Formula & Symmetry & Functional & Result \\
\hline
orthorhombic CaHfO$_{3}$(101) surface & Pnma, orthorhombic & r²SCAN & specific surface energy 1.4 J/m^2 \\
SiSe & Cmc2$_{1}$, orthorhombic & vdW-DF-cx & mean atomic volume 24 Å3/atom \\